Calculated properties

Crystal	Space group	Case	Functional	Result	measured
Ge4AsP3	I4mm	at p = 6 GPa	HSEsol	average DOS within approximately ±0.2 eV of the Fermi level 0.199 states/eV per atom	-
CaLa2Te3	P-3m1	+1.8% shear strain between [0001] and [1-100]	AM05	average DOS within approximately ±0.2 eV of the Fermi level 0.439 states/eV per atom; strain energy per atom 1.481 meV atom⁻¹; shear stress τ 0.803 GPa	-
VPt3	Pm-3m	uniaxial [111] strain of +2%, laterally clamped	GGA-PBEsol	average DOS within approximately ±0.2 eV of the Fermi level 1.101 states/eV per atom; electron spin polarization in an energy window around EF 74.24 %; largest single-site spin moment (m_max) 1.447 μB; strain energy per atom 8.248 meV atom⁻¹; uniaxial normal stress (compression negative) 8.767 GPa	unstrained VPt3 (phase not stated): ordered moment 1 μB (for V, 1.7 K, atomically ordered)
Ag6In	C2/m	-	HSE	average DOS within approximately ±0.2 eV of the Fermi level 0.235 states/eV per atom	-
Mo3Sn	Pm-3n	lattice parameters set to Mo3Al values	HISS	average DOS within approximately ±0.2 eV of the Fermi level 0.413 states/eV per atom	-
Nb2V3Al	R-3m	-	HSE12s	average DOS within approximately ±0.2 eV of the Fermi level 0.788 states/eV per atom	-
TaGeSi	C2/c	-	HSE	average DOS within approximately ±0.2 eV of the Fermi level 0.208 states/eV per atom	-
ZrTiPtSe6	P3m1	-	optB88-vdW	average DOS within approximately ±0.2 eV of the Fermi level 0.228 states/eV per atom	-
NiIr7	Fm-3m	-	SCAN	average DOS within approximately ±0.2 eV of the Fermi level 0.804 states/eV per atom; electron spin polarization in an energy window around EF -11.18 %; largest single-site spin moment (m_max) 1.196 μB	-
LaYPt2	Amm2	(001) in-plane biaxial strain of -0.8%	HSE	average DOS within approximately ±0.2 eV of the Fermi level 0.564 states/eV per atom; avg. Fermi velocity vF 5.393 10⁵ m/s; strain energy per atom 1.375 meV atom⁻¹; mean in-plane stress σ∥ (positive = tensile) -1.032 GPa	-
Ta7Pt	I4/mmm	-	LDA (VWN)	average DOS within approximately ±0.2 eV of the Fermi level 0.698 states/eV per atom	-
IrSiGe	Pmn21	-	OFR2	average DOS within approximately ±0.2 eV of the Fermi level 0.341 states/eV per atom	-
Pd2InHf	P4/mmm	lattice parameters set to Pd2InAl values	HSE	average DOS within approximately ±0.2 eV of the Fermi level 0.457 states/eV per atom; avg. Fermi velocity vF 6.019 10⁵ m/s	-
LaZn2Ge2	P-3m1	-	optB88-vdW	average DOS within approximately ±0.2 eV of the Fermi level 0.501 states/eV per atom	-
InGa2S2	R3m	-	DFT-LDA	average DOS within approximately ±0.2 eV of the Fermi level 0.267 states/eV per atom	-
CaZnAgIn	F-43m	-	GGA-PBEsol	average DOS within approximately ±0.2 eV of the Fermi level 0.332 states/eV per atom; avg. Fermi velocity vF 8.860 10⁵ m/s; Voigt–Reuss–Hill shear modulus 23.25 GPa; Young's modulus E in the Hill approximation 61.67 GPa; c11 75.92 GPa; c12 50.63 GPa	-